With DFT (LDA), we obtain for Pt (space group Fm-3m) a N(E) within ~0.2 eV of EF of 1.845 states/eV per atom and an avg. Fermi velocity vF of 4.204 10⁵ m/s.
With DFT-PBEsol, we obtain for Mn3Pt2PdNi2 (space group Pmmm) a N(E) within ~0.2 eV of EF of 0.664 states/eV per atom, a spin polarization ratio near the Fermi energy of 23.74 %, a largest atomic spin magnetic moment of 3.495 Bohr magnetons, a magnetocrystalline anisotropy K per atom (K > 0 for an easy axis) of 0.155 meV/atom, a uniaxial magnetocrystalline anisotropy constant Ku (positive for easy axis) of 1.883 MJ/m³ and an orbital part of the moment on the most strongly magnetic element of 0.038 Bohr magnetons.
With DFT (LDA), we obtain for CrCu7 (space group Fm-3m) a N(E) within ~0.2 eV of EF of 0.412 states/eV per atom, a spin polarization ratio near the Fermi energy of -19.73 % and a largest atomic spin magnetic moment of 2.987 Bohr magnetons.
Calculations on YPt3 (space group Pm-3m) (fixed YSn3 cell) with LAK yield a N(E) within ~0.2 eV of EF of 0.958 states/eV per atom.
With HISS, we obtain for RuCo3Ni2 (space group Amm2) a N(E) within ~0.2 eV of EF of 0.289 states/eV per atom, a spin polarization ratio near the Fermi energy of -10.47 % and a largest atomic spin magnetic moment of 2.268 Bohr magnetons.
Calculations on ZrTiCoIn (space group P4mm) with DFT (LDA) yield a N(E) within ~0.2 eV of EF of 0.949 states/eV per atom and an avg. Fermi velocity vF of 2.456 10⁵ m/s.
With DFT (LDA), we obtain for SrMgGe4 (space group P6/mmm) (remark: doubtful) a N(E) within ~0.2 eV of EF of 0.390 states/eV per atom.
With DFT-PBEsol, we obtain for VWB4 (space group Pmmm) ([100] axis strained uniaxially by +2%) a N(E) within ~0.2 eV of EF of 0.441 states/eV per atom, a strain energy of 5.417 meV/atom and a tension-positive uniaxial stress of 10.59 GPa.
With hybrid DFT (HSE06), we obtain for alpha-tantalum hemicarbide (space group P-3m1) (under biaxial strain of -4.5% in the (10-10) plane) a N(E) within ~0.2 eV of EF of 0.131 states/eV per atom.
Calculations on IrPt5 (space group C2/m) with DFT (r2SCAN) yield a N(E) within ~0.2 eV of EF of 1.488 states/eV per atom.
With hybrid DFT (HSE06), we obtain for MgCdCu2Te4 (space group I-4m2) a N(E) within ~0.2 eV of EF of 0.467 states/eV per atom.
Calculations on ZrNi7 (space group P-6m2) (fixed TaNi7 cell) with SCAN+rVV10 yield a N(E) within ~0.2 eV of EF of 1.242 states/eV per atom, a spin polarization ratio near the Fermi energy of -65.16 % and a largest atomic spin magnetic moment of 0.517 Bohr magnetons.
With AM05, we obtain for SrSc4Ga5 (space group P4/mmm) (remark: doubtful) a N(E) within ~0.2 eV of EF of 0.522 states/eV per atom.
Calculations on Mn5CuGe2 (space group Amm2) with DFT (r2SCAN) yield a N(E) within ~0.2 eV of EF of 0.705 states/eV per atom, a spin polarization ratio near the Fermi energy of -42.58 % and a largest atomic spin magnetic moment of 3.777 Bohr magnetons.
Calculations on CrTe2F (space group R-3m) with WC yield a N(E) within ~0.2 eV of EF of 0.555 states/eV per atom, an avg. Fermi velocity vF of 3.470 10⁵ m/s, a spin polarization ratio near the Fermi energy of 31.43 % and a largest atomic spin magnetic moment of 2.566 Bohr magnetons.
With SCAN, we obtain for AlBPSb (space group Pm) (remark: doubtful: the k-mesh, or the interpolation on it, may be too coarse) a N(E) within ~0.2 eV of EF of 0.092 states/eV per atom.
Calculations on Ti5MoCu4 (space group P4/mmm) (fixed Ti5MoRu4 cell) with DFT-PBEsol yield a N(E) within ~0.2 eV of EF of 1.037 states/eV per atom, a spin polarization ratio near the Fermi energy of 4.13 % and a largest atomic spin magnetic moment of 0.580 Bohr magnetons.
Calculations on CsLiHg4Bi2 (space group P3m1) with revTPSS yield a N(E) within ~0.2 eV of EF of 0.299 states/eV per atom.
Calculations on CuSn3O4 (space group P4mm) with rev-vdW-DF2 yield a N(E) within ~0.2 eV of EF of 0.223 states/eV per atom.
With r2SCAN-L, we obtain for TiNbMo2O6 (space group R3) (fixed TiVMo2O6 cell) a N(E) within ~0.2 eV of EF of 0.291 states/eV per atom, a spin polarization ratio near the Fermi energy of -59.27 % and a largest atomic spin magnetic moment of 1.660 Bohr magnetons.
With DFT (r2SCAN), we obtain for Ir3Ge (space group Fm-3m) a N(E) within ~0.2 eV of EF of 1.304 states/eV per atom and an avg. Fermi velocity vF of 2.579 10⁵ m/s.
With DFT (r2SCAN), we obtain for Sc3Pt2Ag (space group P4/mmm) a N(E) within ~0.2 eV of EF of 0.594 states/eV per atom, an arithmetic mean of the Voigt and Reuss shear moduli of 43.22 GPa, an E_VRH of 115.8 GPa, an elastic modulus C11 of 173.2 GPa, an elastic modulus C12 of 104.3 GPa and an elastic modulus C13 of 92.08 GPa.
With hybrid DFT (HSE06), we obtain for Fe3Pt2Ni (space group C2/m) a N(E) within ~0.2 eV of EF of 0.317 states/eV per atom, a spin polarization ratio near the Fermi energy of -29.81 % and a largest atomic spin magnetic moment of 3.514 Bohr magnetons.
With DFT-PBEsol, we obtain for LaRuPb (space group P4/nmm) a N(E) within ~0.2 eV of EF of 1.023 states/eV per atom, an arithmetic mean of the Voigt and Reuss shear moduli of 21.72 GPa, an E_VRH of 58.95 GPa, an elastic modulus C11 of 126.2 GPa, an elastic modulus C12 of 68.32 GPa and an elastic modulus C13 of 32.83 GPa.
Calculations on Ti2TeSe (space group P-6m2) with DFT-PBEsol yield a N(E) within ~0.2 eV of EF of 0.576 states/eV per atom and an avg. Fermi velocity vF of 2.236 10⁵ m/s.
With MS-B86bl, we obtain for SrVF6 (space group Fm-3m) (fixed SrMoF6 cell) a N(E) within ~0.2 eV of EF of 1.025 states/eV per atom, a spin polarization ratio near the Fermi energy of 100 % and a largest atomic spin magnetic moment of 1.029 Bohr magnetons.
Calculations on MgPd4Zn4 (space group I4/mmm) with DFT-PBEsol yield a N(E) within ~0.2 eV of EF of 0.396 states/eV per atom.
Calculations on Ti3Zr3VBi2 (space group P-62m) (on the lattice of Hf3Zr3VBi2) with HSE12 yield a N(E) within ~0.2 eV of EF of 0.756 states/eV per atom.
With AM05, we obtain for Ta2CrAg (space group P4/mmm) a N(E) within ~0.2 eV of EF of 0.896 states/eV per atom and an avg. Fermi velocity vF of 2.798 10⁵ m/s.
Calculations on ZrNi2Si2 (space group I4/mmm) with DFT-PBEsol yield a N(E) within ~0.2 eV of EF of 0.594 states/eV per atom, an arithmetic mean of the Voigt and Reuss shear moduli of 87.64 GPa, an E_VRH of 227.1 GPa, an elastic modulus C11 of 276.1 GPa, an elastic modulus C12 of 113.3 GPa and an elastic modulus C13 of 150.8 GPa.
With OFR2, we obtain for L12 Fe3Ga ([110] axis strained uniaxially by +2%) a N(E) within ~0.2 eV of EF of 0.427 states/eV per atom, an avg. Fermi velocity vF of 3.065 10⁵ m/s, a spin polarization ratio near the Fermi energy of -33.84 %, a largest atomic spin magnetic moment of 2.426 Bohr magnetons, a strain energy of 1.350 meV/atom and a tension-positive uniaxial stress of 2.446 GPa. As measured, unstrained Fe3Ga (Fm-3m) has an ordered moment of 1.5 μB (for Fe, 298 K, site A).
Calculations on Ta4IrCu3 (space group Pmmm) (+2.25% uniaxial strain along [010]) with hybrid DFT (HSE06) yield a N(E) within ~0.2 eV of EF of 0.616 states/eV per atom, a strain energy of 2.090 meV/atom and a tension-positive uniaxial stress of 2.094 GPa.